Calculated properties

[r2SCAN] scandium orthotantalate in P2₁/c, monoclinic, on the lattice of YTaO4: hole conductivity effective mass (directional harmonic mean) = 2.559 m0
[PBE+D3(BJ)] elemental selenium in P3₁21, trigonal, +0.75% biaxial strain in the (0001) plane: hole conductivity effective mass (directional harmonic mean) = 0.237 m0; vs observed: unstrained Se (trigonal, P3121): hole mass 1.4 m_e (density-of-states)
[PBE] tetragonal strontium hafnium oxide, -1.6% biaxial strain in the (001) plane (remark: doubtful): hole conductivity effective mass (directional harmonic mean) = 2.507 m0, energy relative to the unstrained structure = 7.044 meV/atom
[AM05] Ag₃AsO₃ in R3c, rhombohedral, +2% biaxial strain in the (0001) plane: hole conductivity effective mass (directional harmonic mean) = 1.170 m0
[LDA+U] NaLiTaNbO₆ in R3, rhombohedral: hole conductivity effective mass (directional harmonic mean) = 2.215 m0
[PBE] titanium orthosilicate in C2, monoclinic, +2% biaxial strain in the (001) plane (remark: doubtful): hole conductivity effective mass (directional harmonic mean) = 1.786 m0
[LDA] BaPbZr₂O₆ in I4mm, tetragonal (remark: doubtful): hole conductivity effective mass (directional harmonic mean) = 1.077 m0
[PBE+D3(BJ)] W₂S₃Te in Imm2, orthorhombic, -0.5% uniaxial strain along [100]: hole conductivity effective mass (directional harmonic mean) = 1.306 m0, energy relative to the unstrained structure = 0.342 meV/atom, σ_uniaxial (tensile > 0) = -1.053 GPa
[RPBE] Ge₂TeSe, 2D sheet, -1% uniaxial strain along a shortest lattice vector: hole conductivity effective mass (directional harmonic mean) = 0.188 m0
[optB88-vdW] CaFCl in P4/nmm, tetragonal, +0.75% biaxial strain in the (001) plane (remark: doubtful): hole conductivity effective mass (directional harmonic mean) = 1.579 m0
[PBE] ZrSi3O8 in C2 (remark: doubtful): hole conductivity effective mass (directional harmonic mean) = 3.903 m0
[PBE+SOC] BAlAsSb in R3m, rhombohedral: hole conductivity effective mass (directional harmonic mean) = 0.216 m0